{"compound": "diamond-cubic germanium", "system": "N substitutional neighboring a C substitutional, at the measured lattice, charge -1, atom: Ge with 1 N at 1.94 Å and 3 Ge at 2.46 to 2.52 Å, 1.9 Å from the defect", "method": "r2SCAN ΔSCF", "remark": "such values missed their lab check; one k-point can split like atoms by about 0.3 eV", "ΔEB(Ge 2p) relative to the perfect crystal [eV]": 0.30, "Ge 2p initial-state CLS vs. defect-free bulk [eV]": 0.16, "final-state contribution to the Ge 2p core-level shift relative to the perfect crystal [eV]": 0.14}